DFT results

| Crystal | Space group | Case | Functional | Result |
|---|---|---|---|---|
| AgZn2GaS4 | I-42m, no. 121 | - | ensemble Monte Carlo (on r²SCAN's valleys corrected by HSE06) | mean electron velocity over the first 50 nm of travel (E = 20 kV/cm) 0.75 10⁷ cm/s; electron drift velocity vd at E = 20 kV/cm 0.90 10⁷ cm/s |
| Cu2ZnSiSe3S | P1, no. 1 | bands: hse06, direction: fastest, kelvin: 300, field: 20, length: 50 | ensemble Monte Carlo (on r²SCAN's valleys corrected by HSE06) | mean electron velocity over the first 50 nm of travel (E = 20 kV/cm) 1.09 10⁷ cm/s; μe along the field (Monte Carlo) 1100 cm2/V·s |